Computed values

| compound | symmetry | method | mean atomic volume [Å³ per atom] |
|---|---|---|---|
| LuZn3PAs2 | P-6m2, No. 187 | PBEsol+U | 24 |